Calculated properties

| Crystal | Space group | System | Theory | Result |
|---|---|---|---|---|
| monoclinic Cu2CdSiS2Se2 | C2 | Cl_S, site fraction 1/8 | r²SCAN | lattice parameter along the a axis 11.92 Å; unit cell dimension b 5.675 Å; lattice parameter c 5.655 Å; average bond length at the dopant site (4 nearest neighbors) 2.961 Å; ΔV/V (per-atom volumes) 2.894 % |
| Pb4Sn3S7 | Cm | I substituting for S (site 2 of 7), 1 in 21 | GGA-PBEsol | lattice parameter along the a axis 7.185 Å; unit cell dimension b 4.107 Å; lattice parameter c 24.16 Å; average bond length at the dopant site (6 nearest neighbors) 3.217 Å; ΔV/V (per-atom volumes) 1.988 % |